Simulation summary

Calculations on a Ga–vacancy defect pair (Ga(Al)–V(O)) in θ-aluminum oxide (charge -1, spin 1/2, on the Al site with 4 O at a mean 1.77 Å and the O site with 3 Al at a mean 1.79 Å, about C1 symmetry, nucleus: Al with 3 O at 1.81 to 1.88 Å and 1 Ga at 2.42 Å, 2.99 Å from the atom with the most spin) with HSE06 hybrid DFT (remark: the isotropic part lacks core polarization) yield an isotropic hyperfine parameter a for ²⁷Al of 0.49 MHz and a b(²⁷Al) = (A∥ − A_iso)/2 of 17.4 MHz.
With harmonic transition-state theory on r²SCAN+rVV10//rev-vdW-DF2, we obtain for the reaction Ru(Me-amd)2(CO)2* → Ru(Me-amd)(CO)2* + Me-amd* on Al-terminated RuAl(100) precovered with 1.9 CH3CH(CH2)CH3 per nm² (1.61 nm² cell, Me-amd: N,N'-dimethylacetamidinate) (remark: the same calculation in rev-vdW-DF2 missed its lab check on clean surfaces' barriers; the barrier may be far too high, as the path may not begin at the reactant's lowest pose; DFT didn't follow the whole path; may be too fast, as any rise to the separated fragments isn't counted) a 200 °C forward rate constant, log10(k/s⁻¹) of 2.4, a 300 °C forward rate constant, log10(k/s⁻¹) of 4.1, a 400 °C forward rate constant, log10(k/s⁻¹) of 5.3 and a common logarithm of the reaction probability per surface collision from the gas phase at 300 °C, layer blocking not included of 0.0.
Calculations on an O atom (bonded to 2 Si at 1.62 to 1.65 Å with an angle of 132°; 2.6 Å from the defect's centre; 6.3 Å into the amorphous SiO2 from the interface) at an O vacancy (charge 0; 4.9 Å into the amorphous SiO2 from the interface) in a stack of HfO2 (monoclinic, (001) orientation) on SiO2 (amorphous) with HSE06 hybrid DFT (remark: one small model of the interface) yield a ground-state IAO charge of O of -0.91 e.
Calculations on a Cd–Cd defect pair (Cd(Ga)–Cd(Ga)) in GaN (gallium nitride) (charge -1, spin 1/2, about Cs symmetry, nucleus: Ga with 4 N at 1.92 to 1.96 Å, 5.04 Å from the atom with the most spin, mean of 2 alike) with HSE06 hybrid DFT (remark: the isotropic part lacks core polarization) yield a principal value of A(⁶⁹Ga) closest to zero of -8.06 MHz, an intermediate-magnitude principal value of the ⁶⁹Ga hyperfine tensor of -11.1 MHz and a largest-magnitude principal value of the ⁶⁹Ga hyperfine tensor of -11.3 MHz.
Calculations on a C–S defect pair (C(O)–S(O)) in monoclinic hafnia [No. 14] (charge +1, spin 1/2, on the O site with 3 Hf at a mean 2.08 Å and the O site with 3 Hf at a mean 2.08 Å, about C1 symmetry, nucleus: Hf with 6 O at 2.03 to 2.27 Å, 1 C at 2.25 Å and 1 S at 3.22 Å, 2.25 Å from the atom with the most spin) with HSE06 hybrid DFT (remark: the isotropic part lacks core polarization) yield a hafnium-177 hyperfine interaction tensor eigenvalue closest to zero of 14.3 MHz, a principal component of A(¹⁷⁷Hf) with the second-largest magnitude of 15.5 MHz and a ¹⁷⁷Hf A-tensor eigenvalue of largest magnitude of 24.3 MHz.
Calculations on the reaction Ni(CH2CHCH2)(Cp)* → Ni(CH2CHCH)(Cp)* + H* on Ni-terminated δ-Ni2Si(100) (axes b < a < c) precovered with 1.9 CH2CHCH2 per nm² (in-plane cell area 1.05 nm²) with RPBE//rev-vdW-DF2 (remark: the layer rearranges into a higher form than its reference, and a lower one may exist; an adsorbate's ring lies on the surface, and has nearly left its metal; the reactant is unbound in this method, so this means little) yield a transition-state energy relative to the adsorbed reactant of 0.63 eV.
With LAK on r²SCAN geometries, we obtain for an O atom (neighbours Ga at 1.84 Å (which has 4 O), Ga at 1.85 Å (4 O), Zn at 2.06 Å (5 O); H at 2.27 Å; 2.27 Å from the defect) at an O vacancy with one H 2.9 Å away (charge -1; as H on metal; the missing O was bonded to 3 In; the metals nearest to the vacant site are In at 1.9 Å, In at 1.9 Å, In at 2.0 Å, Zn at 2.9 Å and Ga at 3.5 Å) in amorphous InGaZnO4 generated with a cooling rate of 3 K/ps (remark: such values missed their lab check; a learned potential made the glass; metals trap two of the electrons, and in HSE06 such forms are almost never as stable as charge +1; includes a lasting rearrangement of the glass) a ¹⁷O C_Q of -3.45 MHz and an EFG tensor asymmetry of 0.67.
Calculations on the reaction Ru(CH2CHCHCH2)(CO)3(g) + 3/8 (CH3)3CNH2(g) → Ru(s) + 11/8 CH2CHCHCH2(g) + 3/8 CH3CCH(g) + 3/2 CO2(g) + 3/8 HCN(g) with rev-vdW-DF2 (remark: this method missed its lab check, putting depositions too far uphill) yield a reaction energy (electronic) of 1.32 eV, a ΔrG at 200 °C, pi = 1 bar for every gas of -0.34 eV, a ΔrG at 300 °C, pi = 1 bar for every gas of -0.66 eV and a ΔrG at 400 °C, pi = 1 bar for every gas of -0.97 eV.
With HSE06 on r²SCAN geometries, we obtain for an O atom (bonded to 4 In; 3.19 Å from the defect) at an O vacancy (charge 0; the missing O was bonded to 3 In; nearest metals In at 1.7 Å, In at 1.8 Å, In at 2.1 Å, In at 3.5 Å and In at 3.8 Å) in amorphous In-Zn oxide (In:Zn = 5:1) (remark: such values missed their lab check; a learned potential made the glass; it may ionize in a larger cell) a ¹⁷O C_Q of 2.07 MHz.
With r²SCAN+rVV10 on r²SCAN geometries, we obtain for ruthenium interstitial in amorphous La2Hf2O7 (most stable site in each amorphous cell, cell-averaged) (remark: not checked against measurements; a learned potential made the glass) a (4+/2+) thermodynamic transition level above the valence band edge of 1.40 eV, a (2+/+) thermodynamic transition level above the valence band edge of 2.01 eV, a (+/0) thermodynamic transition level above the valence band edge of 2.29 eV and a (0/-) thermodynamic transition level above the valence band edge of 3.24 eV.
With DFT (PBEsol), we obtain for chlorine impurity diffusion along the Σ7 [-111](321) STGB of FCC copper (remark: the same calculation in r2SCAN missed its lab check; may depend on the cell's width) an Em of the Cl interstitial/interstitialcy along [-111] of 1.00 eV and an Em of the Cl interstitial/interstitialcy along [1-45] of 1.00 eV.
Calculations on the band of the Hf-N stretch of N bonded to two C and Hf (mixed with the N-C stretch of CH3 bonded to N; the lower in wavenumber of 2 such; one mode per cell) at the reacting site before the step O-H* + (O)2Hf(NEtMe)2* → (O)3Hf(NEtMe)* + HNEtMe (earlier: Hf(NEtMe)4 binds at O-H and loses NEtMe as HNEtMe, then the grafted group loses NEtMe as HNEtMe to another O-H) on amorphous SiO2 slab bearing 4.1 OH per square nanometer of surface (in-plane cell area of 1.5 nm²) with r²SCAN+rVV10 (remark: one small patch, and a learned potential made the glass) yield an average interatomic distance in the bonds that stretch of 2.016 Å, a bond-parallel Cartesian force constant k∥ between the two bonded atoms of 19.2 eV/Å² and a weight of the assigned motion in the band of 36 %.